DFT results

Pd₅AuIn₆ (Cmmm, #65) / r2SCAN / DOS(EF): 0.31 per eV per atom
BaSr₄Zn (P4/mmm, #123) / r2SCAN / imaginary part of the interband dielectric function at 3 eV: 4.0 / imaginary part of the interband dielectric function at 5 eV: 2.3
PtSn₂ (Pnnm, #58) / r2SCAN / mean Bader basin volume V_Bader of Pt: 24.7 Å^3 / mean Bader basin volume V_Bader of Sn: 23.0 Å^3
Cu₂InTe₃ (Cc, #9) / r²SCAN+rVV10 / incompressibility: 56 GPa